Calculated properties

| Compound | Space group | System | Method | Computed highest occupied to lowest unoccupied eigenvalue gap [eV] |
|---|---|---|---|---|
| Cu2ZnSnS4 | I-42m | - | HSEsol | 0.941 |
| ClCu3S3Te | Cm | Cd substitutional on Cu (Cd(Cu)) (site 2 of 2), 16.7% Cd doping, -1.6% biaxial strain in the (10-10) plane | LAK | 0.000 |